Simulation summary

Be₂SeTe₃Zn₂ in Pm
functional: DFT-PBEsol
m_e*: 0.34 mₑ

kesterite CdCu₂GeS₄ in I4̄
functional: SOGGA
m_e*: 0.09 mₑ

HLiO₃Y₂ in Immm
functional: DFT (r2SCAN)
m_e*: 0.55 mₑ

lanthanum aluminum lutetium oxide LaAl₂LuO₆ in P3m1
functional: DFT-PBEsol
m_e*: 0.37 mₑ

BLiS₄Si in I4̄
functional: DFT-PBEsol
m_e*: 0.49 mₑ

AlIn₄P₄Sb in Imm2
functional: OFR2
m_e*: 0.06 mₑ

MgNa₂STe₂Zn in Cm
functional: DFT-PBEsol
m_e*: 0.18 mₑ

CsI₂RbS₆ in Pm
functional: hybrid DFT (HSE06)
m_e*: 0.52 mₑ